Computed values

crystal, system, method, remark, result
Al self-diffusion in the Σ5 (210)[001] symmetric tilt GB of fcc Al, -, RPBE, the same calculation in r2SCAN missed its lab check, formation energy of the Al vacancy 0.40 eV; formation energy of the Al self-interstitial 0.22 eV
Al self-diffusion along the coincidence interface of Al(111) with N-terminated TiN(111), "matched at 13:12 surface cells, rotated by 16.1°, TiN strained by -1.7% and -1.7%", DFT-r2SCAN, this method missed its lab check; an idealized interface; may depend on the cell's width; the interface's composition is only metastable; the clean interface may be only metastable, formation energy of the Al vacancy -0.55 eV